{"compound": "YB6", "space_group": "Pm-3m", "system": "+1% uniaxial strain along [111]", "method": "PBEsol+SOC", "density of states within about 0.2 eV of the Fermi energy [states/eV per atom]": 0.123}
{"compound": "NbReS3Se", "space_group": "P3m1", "method": "rVV10", "C13 [GPa]": 25.54, "C33 [GPa]": 54.99, "C44 [GPa]": 17.14, "largest atomic spin magnetic moment [μ_B]": 0.507, "Poisson's ratio (Voigt–Reuss–Hill average)": 0.383}